Simulation summary

Task: estimate the DFT (PBEsol) result for Bh-ordered CoPt (remark: without LO-TO splitting).
Answer: highest Γ-point phonon frequency 258 cm-1

Q: What does DFT (PBEsol) give for AsLuSb (space group C2, no. 5) (+1.5% uniaxial deformation along [010])?
A: The a is 5.748 angstrom, the unit cell dimension b is 5.721 angstrom, the c is 16.89 angstrom, the ρ$_{calc}$ is 8.889 g cm⁻³, the mean nearest-neighbour distance is 2.820 angstrom and the shortest As nearest-neighbour distance is 2.663 angstrom.